DFT results

sulfur diffusing across Si³⁺–O–Si⁴⁺ bridge 28 (∠Si–O–Si = 158°) in model D of the Si(110)/SiO2 interface
functional: HSE06
migration barrier: 0.88 eV

hydrogen atom moving along the P–Si⁴⁺–O linkage, with phosphorus in place of one oxygen atom, in model E of amorphous SiO2 (around site 31, Si–O–Si bond angles of 120° and 120°)
functional: r2SCAN (VASP, relaxed, force limit: 0.02, test path: True)
migration barrier: 2.49 eV

F jumping along the 132° Si(II)–O–Si(III) linkage (no. 4) in Si(110)/SiO2 interface model C with total charge -1
functional: PET-MAD (a learned potential)
migration barrier: 2.06 eV

Si jump along O-Si⁴⁺-O around site 28 of Si(110)/SiO2 interface model B (Si-O-Si bond angles of 152° and 157°)
functional: r2SCAN (CP2K, on a learned potential's structure)
migration barrier: 0.74 eV

carbon moving between two NH-substituted O sites by way of Si⁴⁺ at the -3.0%-strained interface between Si(001) and SiO2 (model A, Si–O–Si angles of 126° and 162° around site 4)
functional: HSE06 (VASP, on relaxed structures, arrangements: 3, test path: True)
migration barrier: 3.66 eV

oxygen diffusion via Si⁰–Si²⁺–O in Si(001)/SiO2 interface model B (entry 28, d(Si–Si) = 2.36 Å, ∠Si–O–Si = 143°) for charge q = +1
functional: r2SCAN (CP2K, relaxed, mesh: 1)
migration barrier: 5.88 eV

carbon diffusion along the Si²⁺–O–Si⁴⁺ bridge (across site 2, ∠Si–O–Si = 128°) in Si(110)/SiO2 interface model A strained by -0.1%
functional: r2SCAN (CP2K, on a learned potential's structure, basis: DZVP)
migration barrier: 0.96 eV

As migration along the Si⁰–Si²⁺–O path at a rough Si(001)/SiO2 interface (entry 27, Si–Si bond length 2.45 Å, Si–O–Si bond angle 142°)
functional: r2SCAN (CP2K, on a learned potential's structure, spin orbit: False)
migration barrier: 2.08 eV